crystal; space group; case; theory; remark; result
MoPd₂; Immm, #71; -; HSE06; -; lowest zone-center optical phonon frequency (negative if imaginary) 141.2 cm⁻¹
GaAl₄N₂Sb₃; I4̄m2, #119; -; PBEsol; -; lowest zone-center optical phonon frequency (negative if imaginary) 29.90 cm⁻¹
MoPt₂Al; P4/mmm, #123; -; AM05; -; lowest zone-center optical phonon frequency (negative if imaginary) 84.58 cm⁻¹
RbNa₂H₃; Immm, #71; -0.75% uniaxial strain along [001]; HSE06; -; lowest zone-center optical phonon frequency (negative if imaginary) 74.35 cm⁻¹
MgCdZn₂Se₂S₂; C2, #5; -2.25% biaxial strain in the (001) plane; r2SCAN; -; lowest zone-center optical phonon frequency (negative if imaginary) 65.39 cm⁻¹
Bi₂O₂Se; I4/mmm, #139; -; r2SCAN; -; lowest zone-center optical phonon frequency (negative if imaginary) 15.95 cm⁻¹
MoPt₂; Immm, #71; -1% uniaxial strain along [100]; PBEsol; -; lowest zone-center optical phonon frequency (negative if imaginary) 110.9 cm⁻¹
BaPtWO6; P312; -; PBEsol; -; "lowest zone-center optical phonon frequency (negative if imaginary) 81.56 cm⁻¹; average electronic part of the relative permittivity 5.205; mean long-wavelength refractive index 2.281"
NbCoPd; Imm2; -; PBEsol; -; lowest zone-center optical phonon frequency (negative if imaginary) 146.4 cm⁻¹
Ba₃Sr₃As₂PBr₃; Cm, #8; -; r2SCAN; -; "lowest zone-center optical phonon frequency (negative if imaginary) 61.14 cm⁻¹; average electronic part of the relative permittivity 5.138; mean long-wavelength refractive index 2.267"
Cd₂Be₃S₃Se₂; Imm2, #44; -; r2SCAN; -; lowest zone-center optical phonon frequency (negative if imaginary) 42.24 cm⁻¹
Sr₂NF; R3̄m, #166; -; PET-MAD-S 1.6 (machine-learned potential); -; "lowest zone-center optical phonon frequency (negative if imaginary) 109.0 cm⁻¹; mean κ_lat (T = 300 K) 3.042 W m-1 K-1; in-plane (⊥ c) lattice thermal conductivity at room temperature 3.768 W m-1 K-1; c-axis κ_lat at room temperature 1.589 W m-1 K-1; lattice thermal conductivity (κxx + κyy + κzz)/3 at room temperature with one isotope per element 3.046 W m-1 K-1"
YTiSe; P4/nmm, #129; -; HSE06; -; lowest zone-center optical phonon frequency (negative if imaginary) 71.72 cm⁻¹
Co2Si; Fm-3m; +2% biaxial strain in the (001) plane; HSE06; -; lowest zone-center optical phonon frequency (negative if imaginary) 284.1 cm⁻¹
CdSbO2F; P21/m; +1% biaxial strain in the (100) plane, other dimensions held; rVV10; -; lowest zone-center optical phonon frequency (negative if imaginary) -46.91 cm⁻¹
AgCu₃Al₂; Cmmm, #65; -; EAM (force field); doubtful: it relaxed to a cell whose proportions differ from the given one's by over 8%; lowest zone-center optical phonon frequency (negative if imaginary) 113.7 cm⁻¹
ScTaO₄; I4₁/amd, #141; -; PBEsol; -; lowest zone-center optical phonon frequency (negative if imaginary) -75.56 cm⁻¹
TaNbGe; Fmmm; -2% uniaxial strain along [001]; PBEsol; -; lowest zone-center optical phonon frequency (negative if imaginary) 77.37 cm⁻¹
Mg₂Sc₂Ag₃Zn; P4̄m2, #115; -; PET-OMat-S (machine-learned potential); -; lowest zone-center optical phonon frequency (negative if imaginary) 47.25 cm⁻¹
Y₃AuAl₃Si₂; P6̄2m, #189; -; PET-OMat-S (machine-learned potential); -; lowest zone-center optical phonon frequency (negative if imaginary) 87.40 cm⁻¹
Au₂Tl₂I₃Br₅; P1, #1; +3% biaxial strain in the (001) plane, other dimensions held; r²SCAN+rVV10; -; lowest zone-center optical phonon frequency (negative if imaginary) 22.57 cm⁻¹
Ba₂ZnO₃; Immm, #71; -; r²SCAN+D3(BJ); -; "lowest zone-center optical phonon frequency (negative if imaginary) -206.1 cm⁻¹; average electronic part of the relative permittivity 4.513; mean long-wavelength refractive index 2.124"
PdPtNi₂GeSi; P4mm, #99; -; PBEsol; -; lowest zone-center optical phonon frequency (negative if imaginary) 95.00 cm⁻¹
Ta₃Li₂; I4/mmm, #139; -; r2SCAN; -; lowest zone-center optical phonon frequency (negative if imaginary) 89.17 cm⁻¹